DFT results

InGaZnO4 with an amorphous structure, O atom (bonded to 1 In, 1 Ga and 2 Zn; to 1 Ga and 2 Zn without the defect; 2.89 Å from the defect) at interstitial H (charge -1; as H on metal; nearest metals Zn at 1.7 Å, Ga at 1.8 Å, Zn at 2.7 Å, Ga at 2.9 Å and Zn at 3.0 Å)
functional: r2SCAN
remark: not checked against measurements; a learned potential made the glass; usually not the lowest form at this charge; without the cell's charged background, about 0.2 eV higher per unit of positive charge; with the core hole its sign may differ
O 1s XPS binding energy shift (initial-state approximation) referenced to the mean of all O sites in the defect-free film: 0.36 eV
initial-state O 1s core-level binding energy shift relative to the same atom in the defect-free structure: -0.07 eV